First-principles data

migration of O interstitials along the (101) twin boundary in NiSi with the MnP structure by RPBE (remark: not checked against measurements; some host atoms leave their sites in the lowest form) -> migration energy barrier in the [010] direction 1.33 eV, migration energy barrier in the [-101] direction 1.50 eV, minimum migration barrier over directions, relative to the bulk value 0.82 eV, migration barrier in the easiest direction minus the bulk's, plus the segregation energy -0.89 eV
NH-decorated O vacancy near the interface of monoclinic HfO2(001) on an amorphous SiO2 layer, 0.7 Å into the monoclinic HfO2 from interface 1 by HSE (remark: one site in one model; the passivant doesn't stay bonded at the defect; this method missed its lab check) -> (+3/+2) charge transition level above the VBM of monoclinic HfO2 1.58 eV, (0/-2) charge transition level above the VBM of monoclinic HfO2 4.86 eV
SnCl4 + CH3SH → Sn(CH3S)Cl3 + HCl (gas-phase protonolysis) by ωB97X-D3(BJ) -> reacting Sn-Cl bond length in reactant 1 2.28 Å, first-reactant Mayer bond order for the Sn–Cl bond that undergoes reaction 1.04, q_Hirshfeld(Sn) in the first reactant 0.56 e, second reactant's reacting H–S bond length 1.34 Å, second-reactant Mayer bond order for the H–S bond that undergoes reaction 0.98
rutile SnO2 (#136), indium-niobium pair (In(Sn)–Nb(Sn)), charge +1, spin 1/2, about Cs symmetry, nucleus: O with 2 Sn at 2.16 to 2.18 Å and 1 In at 2.28 Å, with the most spin by PBEsol on HSE06 geometries -> ¹⁷O A_iso -16.1 MHz, A_dip(¹⁷O) (A∥ = A_iso + 2A_dip) -60.3 MHz, ¹⁷O quadrupole coupling constant -2.38 MHz, N↑ − N↓ in the atom's Voronoi cell 0.424 electrons
non-crystalline Ta3N5, reaction Ta-N + NH3 → Ta-NH2 + H-N of one molecule with one Ta-N bond, at one 2.04 Å bond picked as typical, with the attacked Ta bonded to 6 N, and the leaving N to 4 Ta at angles of 99°, 112° and 127° to the bond, in the product by r2SCAN+rVV10 (remark: a learned potential made the glass; other bonds change too; the attacked bond doesn't fully break) -> Bader atomic charge Q of the attacked tantalum centre 2.51 e, net Bader charge on the departing N -1.59 e, AIM charge on the nitrogen atom from the reactant molecule -1.36 e, partial charge (Bader) on the transferred H 0.44 e
fluorinated alpha-Al2O3(0001), 15.3 F/nm², ligand transfer F* + SiH2Cl2 → Cl* + SiH2FCl, which hands Cl to a top Al atom (originally bonded to 3 O and 3 F), 1.37 nm² cell by rev-vdW-DF2//r2SCAN+rVV10 (remark: not checked against measurements; a surface atom is also pulled from its site; the product has a lower form) -> ΔE_rxn (separated reactants → separated products) 2.08 eV, product desorption energy 0.49 eV
(110) silicon with HfO2 over an interlayer of SiO2, O atom (bonded to 4 Hf at 2.03 to 2.77 Å; 2.6 Å from the defect's centre; 1.1 Å into the amorphous HfO2 from the SiO2/HfO2 interface nearest the channel's upper face) at an O vacancy (charge 0; 1.5 Å into the amorphous HfO2 from the SiO2/HfO2 interface nearest the channel's upper face) in a stack by PBEsol ΔSCF on HSE06 geometries (remark: atoms' shifts narrowly missed their lab check; one small model of the interface) -> ΔE_B(O 1s) relative to the same atom in the defect-free system 0.10 eV, O 1s ΔBE, initial-state part (with defect minus without, same atom) 0.23 eV, O 1s chemical shift due to final-state effects, relative to the same atom in the defect-free system -0.13 eV
Nb at the coincidence interface of Ru(0001) with bcc Ta(110), one solute atom per 0.76 nm², matched at 6:5 surface cells, rotated by 19.5°, Ta strained by 0.2% and -1.8% by r²SCAN (remark: this method missed its lab check; an idealized interface, with no sites tried inside the Ta; the conductor would break within itself first) -> Rice-Wang change in cleavage work per impurity atom (negative when embrittling), impurity left on the Ru side of the cleaved interface -0.27 eV, ΔW_sep (solute on the Ru fracture surface) -0.06 J m⁻²
monoclinic HfO2, barium-copper pair (Ba(Hf)–Cu(i)), in its lowest form at each charge by HSE (remark: not checked against measurements) -> lowest principal value of the elastic dipole tensor for q = -3, E_F = E_VBM (positive = expansive) 27.0 eV, elastic dipole tensor, middle principal component, q = -3, E_F at VBM, positive if the defect expands the lattice 38.2 eV, largest eigenvalue of the defect force-dipole tensor at charge -3, with the Fermi level at the valence band edge (positive when the defect expands the lattice) 57.0 eV
phosphosilicate glass with one P to eight Si (modelled as Si32P4O74), reaction P=O + HCl → P(Cl)-OH of one molecule with one P=O bond, at one 1.45 Å bond picked as typical, with the attacked P bonded to O at 1.45, O at 1.57, O at 1.58 and O at 1.58 Å, and the double bond's O to 1 P by PBE0-D3(BJ) on r2SCAN+rVV10 geometries (remark: not checked against measurements; the glass is a bond-switching model) -> energy of the molecular precursor state relative to the gas-phase molecule plus the empty glass -0.16 eV
surface reaction SiHCl3_ad → SiCl3_ad + H_ad on Si-terminated MoSi2(112) (tetragonal phase) in the presence of 14.5 coadsorbed F per nm², 1.24 nm² cell by r2SCAN+rVV10//rev-vdW-DF2 (remark: the same calculation in rev-vdW-DF2 missed its lab check on clean surfaces' barriers; the surface itself rearranges; the layer has a lower arrangement that the search missed; the layer rearranges into a higher form than its reference, and a lower one may exist; may include a further rebuilding of the surface) -> reaction barrier measured from the adsorbed reactant 1.65 eV
non-crystalline In–Ga–Zn oxide with [In]:[Ga]:[Zn] = 1:4:1, Ga atom (bonded to 4 O; 3.21 Å from the defect) at interstitial H (charge -1; as a hydroxyl; nearest metals Zn at 2.4 Å, Ga at 2.5 Å, In at 2.6 Å, Zn at 2.7 Å and Zn at 2.7 Å) by r²SCAN (remark: such values missed their lab check; a learned potential made the glass; it may ionize in a larger cell; metals trap two of the electrons, and in HSE06 such forms are almost never as stable as charge +1; the sign means little, as η is near 1) -> C_Q (e²qQ/h) of ⁷¹Ga -13.2 MHz, quadrupole asymmetry parameter η 1
wurtzite AlN (P63mc), Os on Al's site, charge +3, spin 1, about C3v symmetry by r2SCAN on HSE06 geometries -> summed spin population Σρ(Al) 0.15 electrons, summed spin population Σρ(N) 0.75 electrons, summed spin population Σρ(Os) 1.09 electrons
short-circuited TaC(111)/wz-ZnO(0001)/TaC(111) heterostructure with each electrode terminated by its C plane, 8 cation planes thick, rock-salt TaC strained to fit the film, abrupt single-domain model by LDA on r2SCAN+rVV10 geometries (remark: the same calculation in HSE06 missed its lab check; carriers spilled into the film in r2SCAN+rVV10, so barriers and fields reflect a pinned band edge, not the interface) -> electron SBH at the interface on the tail side of the polarization vector -1.20 eV, E_C − E_F at the interface that the polarisation points towards 0.26 eV, hole injection barrier at the electrode from which the polarization points away 1.94 eV, E_F − E_V at the interface that the polarisation points towards 0.49 eV
Al(Me-amd)I adsorbed on Al/Cu-terminated θ-CuAl2(101), Me-amd: N,N'-dimethylacetamidinate by rev-vdW-DF2 -> C–C bond length in the adsorbate 1.49 Å, Al–I bond length in the adsorbate 2.53 Å
aqueous oxidation of the Si-H bond of Si-H at a corner of a ten-atom cage cut from silicon and capped with H, as on a (111) face (a cluster model of silicon) by H2O2 with HCl, 3 further explicit waters, etchant at 1 mol/L, its parts already together, one-step oxidation by LC-ωPBE-D3(BJ)/SMD//B3LYP-D4 (remark: this method missed its lab check; B3LYP-D4 and ωB97M-V disagree, so the saddle may be misplaced) -> Gibbs free energy barrier at 25 °C (largest rise from the reactants or any preceding minimum) 159.6 kJ mol⁻¹, lg(k/s⁻¹) per bond from Eyring theory at 25 °C and c(preassociated etchant) = 1 mol/L -15.2